Compound  Symmetry  System  experiment  Method  Theoretical electronic band gap [eV]
Ba3SSe2  #71  shear strain of +4.5% between the [001] and [100] directions  -  DD-r2SCANH  3.4
NbZrVS6  #156  -  -  rev-vdW-DF2  0.0
C4F6  #166  P = 1.5 GPa  -  r2SCANh  7.3
Al2Ga2BP5  #160  R3m ordering, 14% unlike pairs  -  DFT-HSE06  1.7
TiMo3S6Te2  P3m1  +1.6% biaxial strain in the (0001) plane  -  HSE06+D3(BJ)  0.0
Sr2Au3Ag4  #69  +0.75% strain applied along the [001] axis  -  DFT-HSE06  0.0
Ba3MgTa2S9  P-3m1  -  -  DFT-HSE06  1.1
Al7Sb5As2  #160  P = 3 GPa  -  DFT-HSE06  1.3
LaMoN3  #40  -  -  evGW0@r2SCAN  1.9
BiNbO4  #63  at the lattice parameters of BiVO4  unstrained BiNbO4 (phase not stated): band gap = 2.6 eV  DFT-HSE06  3.3
Re3Si  Pm-3n  -  -  HISS  0.0
ordered K2CuAs0.5Sb0.5  #38  -3% strain along the [100] axis, no transverse cell relaxation  -  DD-RSH-CAM  2.1